DFT results

Formula & Space group & Theory & Result \\
\hline
NaLi2In6 & #71 & r²SCAN & mean Bader basin volume (Na) 9.9 Å³; mean Bader basin volume (Li) 4.2 Å³; mean Bader basin volume (In) 33.0 Å³ \\
CaPdAl & #57 & r²SCAN & mean Bader basin volume (Ca) 14.9 Å³; mean Bader basin volume (Pd) 32.6 Å³; mean Bader basin volume (Al) 15.0 Å³ \\
Rb4HI3 & #13 & r2SCAN+rVV10 & mean Bader basin volume (Rb) 31.9 Å³; mean Bader basin volume (H) 30.9 Å³; mean Bader basin volume (I) 62.8 Å³ \\
Mg3Pt & #194 & r²SCAN & mean Bader basin volume (Mg) 7.3 Å³; mean Bader basin volume (Pt) 53.9 Å³ \\
Ca2Pt5Be4 & #69 & r²SCAN & mean Bader basin volume (Ca) 13.3 Å³; mean Bader basin volume (Pt) 27.1 Å³; mean Bader basin volume (Be) 2.6 Å³ \\
Sr2Mg12Zn7 & #174 & r²SCAN & mean Bader basin volume (Sr) 21.3 Å³; mean Bader basin volume (Mg) 9.3 Å³; mean Bader basin volume (Zn) 43.9 Å³ \\
Zn2V3O8 & R-3m & r2SCAN+U & mean Bader basin volume (Zn) 10.5 Å³; mean Bader basin volume (V) 6.9 Å³; mean Bader basin volume (O) 12.4 Å³ \\
titanium(III) fluoride & #15 & r2SCAN+U & mean Bader basin volume (Ti) 8.0 Å³; mean Bader basin volume (F) 15.4 Å³ \\
K2Y2UTe6 & C2/m & r2SCAN+rVV10 & mean Bader basin volume (K) 22.8 Å³; mean Bader basin volume (Y) 16.5 Å³; mean Bader basin volume (U) 22.7 Å³; mean Bader basin volume (Te) 50.9 Å³ \\
Sr2Ag4ZnAl3 & #115 & r²SCAN & mean Bader basin volume (Sr) 19.7 Å³; mean Bader basin volume (Ag) 29.0 Å³; mean Bader basin volume (Zn) 18.6 Å³; mean Bader basin volume (Al) 15.4 Å³ \\
C12H9Cl3N2Sn & #2 & r2SCAN+rVV10 & mean Bader basin volume (N) 12.2 Å³; mean Bader basin volume (H) 6.6 Å³; mean Bader basin volume (Sn) 15.3 Å³; mean Bader basin volume (C) 10.8 Å³; mean Bader basin volume (Cl) 34.3 Å³ \\
Nb2Ni2In & #136 & r²SCAN & mean Bader basin volume (Nb) 14.7 Å³; mean Bader basin volume (Ni) 14.2 Å³; mean Bader basin volume (In) 18.7 Å³ \\
LaMgCu4 & F-43m & r²SCAN & mean Bader basin volume (La) 21.3 Å³; mean Bader basin volume (Mg) 6.9 Å³; mean Bader basin volume (Cu) 17.6 Å³ \\
Pd3S & #63 & r²SCAN & mean Bader basin volume (Pd) 16.1 Å³; mean Bader basin volume (S) 14.7 Å³ \\
Sr2Ir3Ge5 & #72 & r²SCAN & mean Bader basin volume (Sr) 16.9 Å³; mean Bader basin volume (Ir) 23.2 Å³; mean Bader basin volume (Ge) 17.3 Å³ \\
K5OBr2Cl & Immm & r2SCAN+rVV10 & mean Bader basin volume (K) 22.2 Å³; mean Bader basin volume (O) 19.2 Å³; mean Bader basin volume (Br) 46.8 Å³; mean Bader basin volume (Cl) 45.9 Å³ \\
Ba2YF8 & #12 & r²SCAN & mean Bader basin volume (Ba) 22.0 Å³; mean Bader basin volume (Y) 12.3 Å³; mean Bader basin volume (F) 13.8 Å³ \\
ZnGeP & #12 & r²SCAN & mean Bader basin volume (Zn) 15.4 Å³; mean Bader basin volume (Ge) 21.0 Å³; mean Bader basin volume (P) 22.1 Å³ \\
Ba2SbBr & #15 & r2SCAN+rVV10 & mean Bader basin volume (Ba) 31.2 Å³; mean Bader basin volume (Sb) 59.3 Å³; mean Bader basin volume (Br) 44.9 Å³ \\
CaNi3As2 & #12 & r²SCAN & mean Bader basin volume (Ca) 13.4 Å³; mean Bader basin volume (Ni) 12.5 Å³; mean Bader basin volume (As) 20.7 Å³ \\
La5Sn2NTe & #123 & r2SCAN+rVV10 & mean Bader basin volume (La) 25.1 Å³; mean Bader basin volume (Sn) 46.5 Å³; mean Bader basin volume (N) 14.5 Å³; mean Bader basin volume (Te) 48.4 Å³ \\
BaSr3Pt & #36 & r2SCAN+rVV10 & mean Bader basin volume (Ba) 47.8 Å³; mean Bader basin volume (Sr) 42.4 Å³; mean Bader basin volume (Pt) 58.4 Å³ \\
Fr2BiF6 & #164 & r²SCAN & mean Bader basin volume (Fr) 38.5 Å³; mean Bader basin volume (Bi) 14.7 Å³; mean Bader basin volume (F) 17.1 Å³ \\
Pd3Ga & #127 & r²SCAN & mean Bader basin volume (Pd) 15.9 Å³; mean Bader basin volume (Ga) 11.5 Å³ \\